Computed values

SOGGA run on CrGaMn2 [No. 225] (remark: doubtful; without LO-TO splitting) finished: highest zone-center phonon = 290 cm-1
PBEsol+U run on Ba2MnO6Zr [No. 225] (remark: not the ground state) finished: magnetic moment = 0.30 μB/atom
r2SCAN+D3(BJ) run on Pt2SSe5Ta [No. 156], -1.6% (0001) biaxial strain finished: density of states within about 0.2 eV of the Fermi level = 0.230 states/eV per atom, energy relative to the unstrained cell = 5.957 meV/atom, mean in-plane stress, positive in tension = -2.820 GPa
DFT-r2SCAN run on Co2Cu2NiTa [No. 44] finished: density of states within about 0.4 eV of the Fermi level = 0.787 states/eV per atom, spin polarisation near the Fermi level = -37.77 %, highest zone-centre vibration of the computed cell = 423.7 cm⁻¹, largest spin moment on one atom = 1.457 μB, energy of mixing from TaNiCu4 and TaNiCo4 in the F-43m structure = 67.03 meV/atom